A Cd_{Ga} center in wurtzite gallium nitride (charge 0, spin 1/2, about Cs symmetry, nucleus: Ga with 4 N at 1.93 to 1.94 Å, 1.94 Å from the atom with the most spin, mean of 2 alike) was studied in DD-PBE0 on HSE06 geometries (remark: the isotropic part lacks core polarization), where its isotropic ⁶⁹Ga hyperfine coupling a equals -85.3 MHz and its axial ⁶⁹Ga hyperfine coupling b (A∥ = a + 2b) equals 1.72 MHz.

Within DD-PBE0 on HSE06 geometries, the Zn_{Ga}-V_{As} associate in cubic gallium arsenide (charge +1, spin 1/2, about Cs symmetry, nucleus: Ga with 4 As at 2.45 to 2.47 Å, 4.03 Å from the atom with the most spin, mean of 2 alike) (remark: this charge is never the stable one; the isotropic part lacks core polarization) is found to have an isotropic ⁶⁹Ga hyperfine coupling a of 51.9 MHz and an axial ⁶⁹Ga hyperfine coupling b (A∥ = a + 2b) of 4.21 MHz.

The Fe_{Ga}-Li_{Ga} associate in beta-gallium oxide [C2/m] (charge +1, spin 3, on the Ga site with 4 O at a mean 1.84 Å and the Ga site with 6 O at a mean 2.00 Å, about C1 symmetry, nucleus: Ga with 4 O at 1.82 to 1.90 Å, 5.42 Å from the atom with the most spin) was studied in hybrid DFT (HSE06) (remark: the isotropic part lacks core polarization), where its isotropic ⁶⁹Ga hyperfine coupling a equals -13.4 MHz and its axial ⁶⁹Ga hyperfine coupling b (A∥ = a + 2b) equals 0.20 MHz.